Computed values

* bare (0001) face of ruthenium, reaction [C4H9S]* + AlEt3 → Et* + [C4H9S]AlEt2 (AlEt3 = triethylaluminium) at a full inhibitor layer of butanethiol (bound by BuSH → C4H9S* + ½ H2; 5.7 per nm²), less one molecule per cell,, 1.57 nm² supercell, gas pressure 10 Pa: transition-state theory on optB88-vdW//r2SCAN+rVV10 (remark: not checked against measurements; no saddle was found; the products lie above the transition state; with estimated vibrations) log10 of the reaction probability per collision (250 °C) -12.5
* bare TiN(100) surface, reaction C8H11O2Si* + H2 → C8H12O2Si + H* at a full inhibitor layer of trimethoxy(phenyl)silane (bound by SiPh(OMe)3 → SiC8H11O2* + CH3O*; 1.1 per nm²), 1.78 nm² periodic slab model: optB88-vdW//r2SCAN+rVV10 (remark: r2SCAN+rVV10 missed its lab check on layers' densities and losses; its electronic state is in doubt; other bonds change too) activation barrier (from the adsorbed state) 2.16 eV, transition-state energy (relative to the separated reactants) 2.02 eV, reaction energy (from the separated reactants to the adsorbed products) 1.40 eV, desorption energy of the gaseous product 1.07 eV
* bare (0001) face of cobalt, reaction [C4H9S]* + CoCp2 → C5H5* + [C4H9S]Co(C5H5) (CoCp2 = bis(cyclopentadienyl)cobalt) at a full inhibitor layer of butanethiol (bound by BuSH → C4H9S* + ½ H2; 6.1 per nm²), 1.47 nm² supercell, gas pressure 10 Pa: transition-state theory on r2SCAN+rVV10 (remark: not checked against measurements; a structure isn't fully relaxed; an inhibitor lifts off the surface, over an unknown barrier; from a constrained structure, not a true saddle; with estimated vibrations) Arrhenius activation energy of the reaction from the adsorbed state (250 °C) 4.10 eV, log10 of the prefactor of the reaction from the adsorbed state in s⁻¹ (250 °C) 11.2, log10 of the rate constant of the reaction from the adsorbed state in s⁻¹ (250 °C) -28.3, log10 of the reaction probability per collision (250 °C) -42.5
* amorphous Si$_3$N$_4$ with 4.3 NH$_2$ and 4.3 NH per 100 Å² of surface, bis(ethylcyclopentadienyl)ruthenium adsorbed on a full inhibitor layer of phenol (bound by phenol → C6H5O* + H*; 1.7 per nm²), less one molecule per cell,, 1.16 nm² periodic slab model: optB88-vdW//r2SCAN+rVV10 (remark: not checked against measurements; one patch of a glass that a learned potential made; the slab has a lower form) molecular adsorption energy (negative if bound) -1.50 eV
* bare (110) face of tungsten, reaction C6H9* + H2 → BuCCH + H* at a full inhibitor layer of 1-hexyne (bound by BuCCH → C6H9* + ½ H2; 5.4 per nm²), 1.48 nm² supercell, gas pressure 10 Pa: transition-state theory on rev-vdW-DF2//r2SCAN+rVV10 (remark: r2SCAN+rVV10 missed its lab check on layers' densities and losses; a barrierless path may exist; a higher saddle may lie on the way; a lower path may exist; the saddle may be that of another motion) Arrhenius activation energy of the reaction from the adsorbed state (250 °C) 0.43 eV, log10 of the rate constant of the reaction from the adsorbed state in s⁻¹ (250 °C) 7.5, log10 of the reverse rate constant in s⁻¹ (250 °C) -2.1, log10 of the reaction probability per collision (250 °C) -21.2
* amorphous SiO2 with 4.1 OH per nm², reaction O-H* + Y(MeCp)3 → O-Y(MeCp)2* + MeCpH (Y(MeCp)3 = tris(methylcyclopentadienyl)yttrium), 1.45 nm² cell: ωB97M-V//r2SCAN+rVV10 (remark: not checked against measurements; one patch of a glass that a learned potential made; the slab has a lower form) reaction energy (from the separated reactants to the adsorbed products) -1.76 eV, reaction energy (from the separated reactants to the separated products) -0.79 eV, reaction energy (from the separated reactants to the separated products, with the surface annealed) -1.37 eV, desorption energy of the gaseous product 0.96 eV
* bare TiC(100), reaction RuCp2 → C10H9Ru* + H* (by C-H scission; RuCp2 = bis(cyclopentadienyl)ruthenium), 1.21 nm² cell: r2SCAN+rVV10 (remark: not checked against measurements) reaction energy (from the separated reactants to the adsorbed products, with the surface annealed) -1.48 eV
* bare (111) face of rhodium, reaction MoCl5 → MoCl4* + Cl* at a full inhibitor layer of aniline (bound by aniline → C6H6N* + ½ H2; 3.0 per nm²), less one molecule per cell,, 0.99 nm² periodic slab model: optB88-vdW//r2SCAN+rVV10 (remark: not checked against measurements; its electronic state is in doubt; other bonds change too; r2SCAN+rVV10's magnetism here may be an artefact; the inhibitors move aside, over an unknown barrier) transition-state energy (relative to the separated reactants) -2.71 eV, shift of the transition-state energy by the inhibitor (inhibited less uninhibited surface, each at its best site) 1.37 eV, reaction energy (from the separated reactants to the adsorbed products) -3.13 eV
* disordered RuO$_2$ on Ru(0001) with an OH density of 3.8 nm⁻² (ruthenium native-oxide model), reaction C6H6N* + H2 → aniline + H* at a full inhibitor layer of aniline (bound by aniline + OH* → C6H6N* + H2O; 3.8 per nm²), 1.57 nm² supercell, gas pressure 10 Pa: transition-state theory on r2SCAN+rVV10 (remark: this method missed its lab check on layers' densities and losses; its electronic state is in doubt; one patch of a glass that a learned potential made) Arrhenius activation energy of the reaction from the adsorbed state (250 °C) 0.44 eV, log10 of the prefactor of the reaction from the adsorbed state in s⁻¹ (250 °C) 10.5, log10 of the rate constant of the reaction from the adsorbed state in s⁻¹ (250 °C) 6.3, log10 of the reverse rate constant in s⁻¹ (250 °C) -1.3, Arrhenius activation energy of desorption of the gaseous product (250 °C) 1.87 eV, log10 of the prefactor of desorption of the gaseous product in s⁻¹ (250 °C) 18.3
* bare (110) face of copper, MoCl5 adsorbed on a full inhibitor layer of aniline (bound by aniline → C6H6N* + ½ H2; 3.7 per nm²), 1.08 nm² periodic slab model: transition-state theory on optB88-vdW//r2SCAN+rVV10 (remark: not checked against measurements; each molecule is taken to wait as the bound ion; it binds more strongly between the inhibitors; the adsorbed precursor is ionized, so this holds only at about one per cell; with estimated vibrations) Arrhenius activation energy of molecular desorption (400 °C) 1.28 eV, log10 of the rate constant of molecular desorption in s⁻¹ (250 °C) 4.5, log10 of the rate constant of molecular desorption in s⁻¹ (400 °C) 7.3, log10 of the rate constant of molecular desorption in s⁻¹ (550 °C) 9.0
* amorphous HfO2 with 6.7 OH per nm², MoO2Cl2 adsorbed on a full inhibitor layer of 3-hexyne (bound by hexyne + H* → C6H11*; 2.5 per nm²), less one molecule per cell,, 1.19 nm² cell: HSE06-D3(BJ)//r2SCAN+rVV10 (remark: not checked against measurements; includes a rearrangement of the surface; one patch of a glass that a learned potential made) molecular adsorption energy (negative if bound) -1.03 eV
* bare RuO$_2$(110) versus amorphous SiO$_2$ with 4.1 OH per nm², initial uptake of HfCl4 with no inhibitor, precursor pressure of 10 Pa: transition-state theory on rev-vdW-DF2//r2SCAN+rVV10 (no better than guessing on published processes) (remark: this method missed its lab check on sticking probabilities; first steps on ideal surfaces, not a film's selectivity; one patch of a glass that a learned potential made; the slab has a lower form; this approach missed its lab check on selectivity; uptake on RuO2(110) may be too high) log10 of the uptake rate on RuO2(110) over that on SiO2 (150 °C) 0.1, log10 of the uptake rate on RuO2(110) over that on SiO2 (250 °C) 0.4, log10 of the uptake rate on RuO2(110) over that on SiO2 (350 °C) 1.0
* Si$_{0.5}$Ge$_{0.5}$(100)(2×1) at 1 ML Cl coverage (one Cl on each dimer atom), reaction Cl* + Si3H8 → SiH3* + SiH2(SiH3)Cl, 1.22 nm² periodic slab model: r2SCAN+rVV10 (remark: one random arrangement of the alloy) length of the new Si-Ge bond in the product 2.39 Å
* bare C54-phase TiSi$_2$(001), reaction C2H5O* → C2H4O + H* at a full inhibitor layer of ethanol (bound by EtOH → C2H5O* + H*; 5.1 per nm²), 1.57 nm² periodic slab model: transition-state theory on rev-vdW-DF2//r2SCAN+rVV10 (remark: r2SCAN+rVV10 missed its lab check on layers' densities and losses; a lower path may exist; the slab has a lower form; with estimated vibrations) log10 of the rate constant of the forward reaction in s⁻¹ (250 °C) -2.2
* bare TaN(100) (cubic, distorted), reaction MoO2Br2 → MoOBr2* + O*, 1.54 nm² supercell, gas pressure 10 Pa: transition-state theory on optB88-vdW//r2SCAN+rVV10 (remark: r2SCAN+rVV10 missed its lab check on sticking probabilities; a higher saddle may lie on the way; its electronic state is in doubt; other bonds change too; the ideal slab's distortion is peculiar to this cell; the saddle may be that of another motion; with estimated vibrations) log10 of the rate constant of the reaction from the adsorbed state in s⁻¹ (250 °C) 2.4
* bare Mo(110), full inhibitor layer of 1-hexene (bound by BuCHCH2 → BuCHCH2*), 1.54 nm² cell, 3.3 molecules per nm²: optB88-vdW//r2SCAN+rVV10 (remark: r2SCAN+rVV10 missed its lab check on layers' densities and losses; another form of the layer is likelier) mean reaction energy per molecule -1.89 eV
* amorphous TiO$_2$ (4.1 OH/nm²) after the reaction Mo(C$_6$H$_6$)$_2$ → Mo(C$_6$H$_6$)* + C$_6$H$_6$, reaction Mo(C6H6)* + H2 → Mo(H2)* + C6H6 (with the co-reactant's H-H bond parted), 1.46 nm² supercell, gas pressure 10 Pa: transition-state theory on rev-vdW-DF2//r2SCAN+rVV10 (remark: not checked against measurements; a lower path may exist; a spin crossing wasn't calculated; one patch of a glass that a learned potential made; the precursor's own reaction is doubtful) Arrhenius activation energy of the reaction from the adsorbed state (250 °C) 1.16 eV, log10 of the rate constant of the reaction from the adsorbed state in s⁻¹ (250 °C) 1.8, log10 of the reaction probability per collision (250 °C) -10.0
* clean CoSi$_2$(111) terminated by a Si-Co-Si trilayer, tetrakis(dimethylamido)hafnium adsorbed on a full inhibitor layer of aniline (bound by aniline → C6H6N* + H*; 3.6 per nm²), 1.10 nm² periodic slab model: transition-state theory on optB88-vdW//r2SCAN+rVV10 (remark: not checked against measurements; with estimated vibrations) Arrhenius activation energy of molecular desorption (250 °C) 0.89 eV, log10 of the rate constant of molecular desorption in s⁻¹ (150 °C) 8.4, log10 of the rate constant of molecular desorption in s⁻¹ (250 °C) 10.5, log10 of the rate constant of molecular desorption in s⁻¹ (350 °C) 11.9
* bare amorphous Al2O3, reaction [C6H5N]H* + Ru(EtCp)2 → [C6H5N]Ru(EtCp)* + EtCpH (Ru(EtCp)2 = bis(ethylcyclopentadienyl)ruthenium) at a full inhibitor layer of aniline (bound by aniline → C6H6N* + H*; 2.7 per nm²), less one molecule per cell,, 1.11 nm² cell: ωB97M-V//r2SCAN+rVV10 (remark: not checked against measurements; crowded by its periodic images; one patch of a glass that a learned potential made) activation barrier (from the adsorbed state) 4.28 eV
* a-MoO$_3$ with 4.1 OH/nm² (Mo native oxide model), reaction O-H* + Hf(MeCp)2Me2 → O-Hf(MeCp)2Me* + CH4 (Hf(MeCp)2Me2 = dimethylbis(methylcyclopentadienyl)hafnium), 1.46 nm² supercell, gas pressure 10 Pa: transition-state theory on rev-vdW-DF2//r2SCAN+rVV10 (remark: this method missed its lab check on sticking probabilities; from a constrained structure, not a true saddle; one patch of a glass that a learned potential made; with estimated vibrations) Arrhenius activation energy of the reaction from the adsorbed state (250 °C) 0.34 eV, log10 of the rate constant of the reaction from the adsorbed state in s⁻¹ (250 °C) 8.7, log10 of the reaction probability per collision (250 °C) -2.2
* Si(100)(2×1) saturated with one OH/H pair per dimer (all OH on one side of the row), reaction Si-H* + Ru(tmm)(CO)3 → Si-Ru(CO)3(tmm·H)* (Ru(tmm)(CO)3 = tricarbonyl(trimethylenemethane)ruthenium), 1.18 nm² supercell, gas pressure 10 Pa: transition-state theory on HSE06-D3(BJ)//r2SCAN+rVV10 (remark: r2SCAN+rVV10 missed its lab check on sticking probabilities; from a constrained structure, not a true saddle; with estimated vibrations) log10 of the rate constant of the reaction from the adsorbed state in s⁻¹ (250 °C) -3.1
* hexagonal-phase La$_2$O$_3$(0001) hydroxylated to 10.0 OH groups/nm², reaction MoCl5 → MoCl4* + Cl*, 1.20 nm² supercell, gas pressure 10 Pa: transition-state theory on r2SCAN+rVV10 (remark: this method missed its lab check on sticking probabilities; a higher saddle may lie on the way; a lower path may exist; includes a rearrangement of the surface; other bonds change too; the product can fall back, so it assumes a further step that takes 1 s; the slab has a lower form; the surface has many forms, and lower ones may exist) log10 of the net rate per site in s⁻¹, ignoring competing reactions (150 °C) 0.1, log10 of the net rate per site in s⁻¹, ignoring competing reactions (250 °C) 0.3, log10 of the net rate per site in s⁻¹, ignoring competing reactions (350 °C) 0.4, log10 of the net rate per site in s⁻¹, ignoring competing reactions (450 °C) 0.5
* bare (111) face of platinum, reaction [C5H4N]* + MoCl5 → Cl* + [C5H4N]MoCl4* at a full inhibitor layer of pyridine (bound by pyridine → C5H4N* + ½ H2; 4.2 per nm²), 1.67 nm² periodic slab model: r2SCAN+rVV10 (remark: not checked against measurements; from a constrained structure, not a true saddle; the adsorbed precursor is ionized, so this holds only at about one per cell) activation barrier (from the adsorbed state) 1.45 eV
* H-terminated Ge(100)-(2×1), one H per surface dimer atom, reaction PCl3 → PCl2* + Cl*, 1.28 nm² supercell, gas pressure 10 Pa: transition-state theory on optB88-vdW//r2SCAN+rVV10 (remark: r2SCAN+rVV10 missed its lab check on sticking probabilities; a structure isn't fully relaxed; an approximate top, which may be no true saddle; other bonds change too; the saddle may be that of another motion) log10 of the rate constant of the reaction from the adsorbed state in s⁻¹ (250 °C) 0.2